| compound | symmetry | system | method | result |
|---|---|---|---|---|
| Pt₃PdSc₄ | R3̄m | same cell size and shape as Sc₄PdNi₃ | r2SCAN meta-GGA | density of states within about 0.2 eV of the Fermi level 0.557 states/eV per atom |
| Ba6IrO | P-31m | - | r2SCAN meta-GGA | bulk modulus 12 GPa |
| Sn₅ZrN₈ | R3̄m | - | PET-OMat-S (machine-learned potential) | lowest optical phonon at the zone centre (negative if imaginary) 87.66 cm⁻¹ |
| Cu₂Au₃ | P3̄m1 | - | MACE-MPA-0 (machine-learned potential) | formation energy 0.04 eV per atom |